Q: What does PBEsol on HSE06 bands+SOC give for InGaN2 [P-4m2]?
A: The hole mobility within the (001) plane at room temperature is 128.3 cm²/(V s), the c-axis μ_p at room temperature is 105.7 cm²/(V s), the hole mobility along the stress direction at room temperature is 105.7 cm²/(V s) and the μ_p (⊥ stress, avg., 300 K) is 128.3 cm²/(V s).

Q: What does PBEsol on HSE06 bands+SOC give for MgZnSe2 [P3m1]?
A: The hole mobility within the (001) plane at room temperature is 42.67 cm²/(V s), the c-axis μ_p at room temperature is 18.88 cm²/(V s), the mean in-plane hole mobility at room temperature (plane of strain) is 42.67 cm²/(V s) and the hole mobility perpendicular to the strained plane at room temperature is 18.88 cm²/(V s).

Q: What does PBEsol on HSE06 bands+SOC give for InBN2 [P-4m2]?
A: The hole mobility within the (001) plane at room temperature is 87.06 cm²/(V s), the c-axis μ_p at room temperature is 82.35 cm²/(V s), the mean in-plane hole mobility at room temperature (plane of strain) is 84.70 cm²/(V s) and the hole mobility perpendicular to the strained plane at room temperature is 87.06 cm²/(V s).

Q: What does PBEsol on HSE06 bands+SOC give for AlBAs2 [R3m]?
A: The hole mobility within the (001) plane at room temperature is 852.0 cm²/(V s), the c-axis μ_p at room temperature is 193.2 cm²/(V s), the mean in-plane hole mobility at room temperature (plane of strain) is 852.0 cm²/(V s) and the hole mobility perpendicular to the strained plane at room temperature is 193.2 cm²/(V s).